{"formula": "amorphous InGaZnO4 of low density (5.24 g/cm³)", "case": "O atom (bonded to 2 In and 1 Ga at 1.84 to 2.18 Å), defect-free, quenched sample 6", "xc": "r2SCAN", "remark": "such values missed their lab check; a learned potential made the glass", "¹⁷O C_Q [MHz]": 3.31, "asymmetry parameter η of the electric field gradient tensor": 0.14}